First-principles data

Hf3 O8 Zr1 in Pm
functional: DFT-HSE06
remark: doubtful: it includes the strain energy of another functional's geometry
enthalpy of mixing ΔH_mix from the Pnma end members HfO2 and ZrO2: 0.531 meV atom⁻¹